An F atom (bonded to C, and to Hf of the surface; one of 2 alike) of intact adsorbed octafluorocyclobutane on OH-terminated m-HfO$_{2}$($\bar{1}$11) (terminal OH: 2.3 nm⁻², bridging OH: 2.3 nm⁻²) (at a coverage of 0.76/nm²) was studied in PBEsol ΔSCF on r2SCAN+rVV10 geometries (remark: not checked against measurements), where its core-level F 1s binding-energy shift (relative to F bonded to C in gaseous C4F8) equals -0.75 eV. An O atom (neighbours Ga at 1.82 Å (which has 4 O), Ga at 1.85 Å (4 O), Zn at 1.90 Å (3 O); 2.76 Å from the defect) at an O vacancy holding two H (charge +1; as H2; the missing O was bonded to 1 In and 2 Ga; nearest metals Ga at 2.1 Å, In at 2.5 Å, Ga at 2.6 Å, Ga at 2.9 Å and Ga at 3.4 Å) in amorphous mixed oxide of indium, gallium and zinc in the atomic proportions 1:4:1 was studied in HSE06 on r2SCAN geometries (remark: a learned potential made the glass; this form is never the stable one in HSE06), where its net s spin on the atom (in its PAW sphere) equals 0.003 electrons and its net p spin on the atom (in its PAW sphere) equals 0.042 electrons.